Computed values

| formula | system | theory | remark | result |
|---|---|---|---|---|
| M-phase (P21/c) ZrO2 (010) film with 6 layers of metal ions and vacuum on both sides | with 1 NH3 taken up on each face per 27 Å² cell | r2SCAN+rVV10 | not checked against measurements; sensitive to the arrangement of H; the k-mesh can miss a band edge | electron affinity measured from the bulk EC to the mean of the two surface vacuum levels 2.52 eV |
| a free-standing (112) film of 8 cation layers cut from tetragonal (P42/nmc) Hf0.5Zr0.5O2 | indexed on a 3.6 × 3.6 × 5.2 Å cell, Hf and Zr in alternate planes, with 1 H2O taken up on each face per 37 Å² cell | r2SCAN+rVV10 | not checked against measurements; it may have no barrier to the lower form; sensitive to the arrangement of H; only metastable; the k-mesh can miss a band edge | electron affinity (EA) from the bulk conduction band minimum, higher-vacuum-level face 3.18 eV; electron affinity measured from the bulk EC to the lower of the two surface vacuum levels 2.96 eV |
| unsupported (001) nanosheet comprising 4 cationic layers of antipolar Pbca-HfO2 | indexed on a 10.0 × 5.2 × 5.0 Å cell, bare | one-shot HSE06 on r2SCAN+rVV10 orbitals and geometries | not checked against measurements; the k-mesh can miss a band edge | electron affinity measured from the bulk EC to the mean of the two surface vacuum levels 1.35 eV |